PbSiO3 (lead(II) metasilicate) (Pm-3m), -4.5% biaxial strain in the (001) plane by DFT-PBEsol -> energy relative to the unstrained cell 42.35 meV/atom, mean in-plane stress, positive in tension -16.12 GPa
Mg2ScNbO6 (C2/m) by HISS -> theoretical smallest direct gap 4.953 eV
TaW5Mo2 (I4/mmm) by DFT-r2SCAN -> formation energy -0.05 eV/atom
BaMo2O4 (Imma) by DFT-PBEsol (remark: without LO-TO splitting) -> highest zone-center phonon frequency 563 cm-1
VSb2 (vanadium diantimonide) (I4/mcm), -2% biaxial strain in the (110) plane by DFT-HSE06 (remark: without LO-TO splitting) -> highest zone-center phonon frequency 290 cm-1
MgOF (C2/m) by DFT-r2SCAN -> formation energy -2.75 eV/atom
ordered In1.5Al2.5P3Bi (R3m) by DFT-r2SCAN -> density 4.505 g/cm³, mean distance to the nearest neighbour 2.482 Å, lattice constant a 4.105 Å, lattice constant c 82.09 Å, mean distance from the Bi site to its 4 nearest neighbours 2.715 Å
Cs2AuCuSe2 (C2/m) by r2SCAN+D3(BJ)-ATM -> mean electron effective mass 0.37 m_e
antiperovskite La3InO, at 1.5 GPa by MACE-MPA-0 (machine-learned potential) -> lowest optical phonon at the zone centre (negative if imaginary) 65.08 cm⁻¹
MgY2SiO6 (I4/m), on the lattice of MgLa2SiO6 by HSE06+BSE -> refractive index at 589 nm with excitons 2.094
ordered Cd0.75Hg0.25Pt (I4/mmm) by DFT-HSE06 -> volume 17.2 Å³/atom
Ta8Si3C (P422) by DFT-r2SCAN -> density of states within about 0.4 eV of the Fermi level 0.491 states/eV per atom